Calculated properties

Crystal, System, Functional, Remark, IAO atomic charge of chlorine in the electronic ground state [e]
SiO2 film on Si3N4, added Cl atom (bonded to 2 Si at 2.13 to 2.19 Å with an angle of 102°; 1.9 Å into the amorphous SiO2 from the interface) at an N vacancy with added Cl (charge 0; 1.9 Å into the amorphous SiO2 from the interface) in a stack, HSE06, one small model of the interface; atoms move off their sites, -0.09